First-principles data

| compound | case | method | remark | result |
|---|---|---|---|---|
| an O vacancy with added S near the interface of amorphous SiO2 on amorphous InGaZnO4 (model 2) | 0.5 Å into the amorphous InGaZnO4 from interface 1 | HSE06 hybrid DFT | one site in one model; this method missed its lab check | isotropic hyperfine coupling constant A_iso of the 33S nucleus with the most spin density, charge state +3 23.2 MHz |
| an O vacancy with added S near the interface of amorphous Al2O3 on amorphous InGaZnO4 | 1.2 Å into the amorphous Al2O3 from interface 1 | HSE06 hybrid DFT | one site in one model; this method missed its lab check | isotropic hyperfine coupling constant A_iso of the 33S nucleus with the most spin density, charge state +1 29.1 MHz |